LDA run on Pt7Si in Fm-3m finished: density of states within about 0.2 eV of the Fermi energy = 1.080 states/eV per atom
r²SCAN run on LaTaN2O in Fmmm, +0.75% biaxial strain in the (001) plane finished: strain energy = 1.757 meV/atom, average in-plane stress (σ_xx + σ_yy)/2 (tensile > 0) = 3.094 GPa
r²SCAN run on BaRuSbO6 in P312 finished: magnetization M = 0.3 μ_B/atom
MACE-MPA-0 (machine-learned potential) run on Sc3In3SnSe8 in R-3m (remark: without LO-TO splitting) finished: ω_max(Γ) = 241 cm-1
GGA-PBEsol run on Hg3Be2S5 in R3m finished: average volume per atom = 21 Å^3/atom
GGA-PBEsol run on CaPb2S3 in P-3m1 finished: Debye temperature Θ_D from the average sound velocity = 266.2 K
PET-OMat-S+D3(BJ) (machine-learned potential) run on ordered LaInSe0.5S2.5 in Cm (remark: without LO-TO splitting) finished: ω_max(Γ) = 332 cm-1
HSE run on KScTe2 in R-3m (remark: without LO-TO splitting) finished: ω_max(Γ) = 247 cm-1